{"compound": "SmRhIn2", "space_group": "Cmcm", "method": "DFT (r2SCAN)", "CIELAB lightness L*": 75, "a*": 2, "CIE b*": -3, "C*ab": 3}
{"compound": "LaPt3Al2", "space_group": "Cmcm", "method": "DFT (r2SCAN)", "CIELAB lightness L*": 77, "a*": 4, "CIE b*": 2, "C*ab": 4}
{"compound": "La5Mg3", "space_group": "P4/mmm", "method": "DFT (r2SCAN)", "CIELAB lightness L*": 84, "a*": -1, "CIE b*": 3, "C*ab": 3}
{"compound": "Zr4Rh3Pd", "space_group": "Pm", "method": "DFT (r2SCAN)", "CIELAB lightness L*": 77, "a*": 0.00, "CIE b*": 1, "C*ab": 1}
{"compound": "Ca2MgTe4Y", "space_group": "P2/m", "method": "r2SCAN+rVV10", "CIELAB lightness L*": 49, "a*": 0.00, "CIE b*": -10, "C*ab": 10}
{"compound": "MgZrZnIn", "space_group": "Pmmm", "method": "DFT (r2SCAN)", "CIELAB lightness L*": 76, "a*": -2, "CIE b*": 4, "C*ab": 4}
{"compound": "Al2CCoTi3", "space_group": "Fd-3m", "method": "DFT (r2SCAN)", "CIELAB lightness L*": 76, "a*": 1, "CIE b*": 4, "C*ab": 4}
{"compound": "Ca3Ge3In2", "space_group": "Cmcm", "method": "DFT (r2SCAN)", "CIELAB lightness L*": 80, "a*": -3, "CIE b*": -1, "C*ab": 3}
{"compound": "C2Nb3S", "space_group": "P6_3/mmc", "method": "DFT (r2SCAN)", "CIELAB lightness L*": 85, "a*": -1, "CIE b*": 7, "C*ab": 7}
{"compound": "In2Y", "space_group": "I4_1/amd", "method": "DFT (r2SCAN)", "CIELAB lightness L*": 83, "a*": 0.00, "CIE b*": 2, "C*ab": 2}
{"compound": "C15b Cu5Zr", "method": "DFT (r2SCAN)", "CIELAB lightness L*": 81, "a*": 3, "CIE b*": 3, "C*ab": 4}
{"compound": "LaHf5", "space_group": "P-62m", "method": "DFT (r2SCAN)", "CIELAB lightness L*": 81, "a*": 0.00, "CIE b*": 0.00, "C*ab": 0.00}
{"compound": "AuNiSb4", "space_group": "P2_1/c", "method": "DFT (r2SCAN)", "CIELAB lightness L*": 85, "a*": -1, "CIE b*": 0.00, "C*ab": 1}
{"compound": "Mg4Pt3", "space_group": "R-3m", "method": "DFT (r2SCAN)", "CIELAB lightness L*": 84, "a*": 2, "CIE b*": 1, "C*ab": 2}
{"compound": "Ge2LaPdZn", "space_group": "I-4m2", "method": "DFT (r2SCAN)", "CIELAB lightness L*": 75, "a*": 0.00, "CIE b*": -3, "C*ab": 3}
{"compound": "YMo2Si2C", "space_group": "P4/mmm", "method": "DFT (r2SCAN)", "CIELAB lightness L*": 78, "a*": -2, "CIE b*": 10, "C*ab": 10}